Crystal, System, Method, Remark, Ga 2p XPS binding energy shift vs. the mean over Ga atoms in the defect-free film [eV]
amorphous oxide with a metal composition of In:Ga:Zn = 1:1:2, "Ga atom (neighbours O at 1.82, 1.85, 1.85 and 1.87 Å; nearest metal Ga at 3.06 Å), sample 7, generated by quenching, no defect introduced", r2SCAN ΔSCF, not checked against measurements; a learned potential made the glass, -0.02
a-In-Ga-O (cation ratio In:Ga = 2:1), "Ga atom (neighbours O at 1.83, 1.88, 1.89 and 1.89 Å; nearest metal Ga at 3.10 Å; 1.94 Å from the defect) at an O vacancy (charge +2; the missing O was bonded to 2 In and 1 Ga; nearest metals Ga at 1.9 Å, In at 2.5 Å, In at 2.8 Å, In at 3.2 Å and In at 3.6 Å)", r2SCAN ΔSCF, "not checked against measurements; a learned potential made the glass; includes a lasting rearrangement of the glass; without the cell's charged background, about 0.2 eV higher per unit of positive charge", 0.16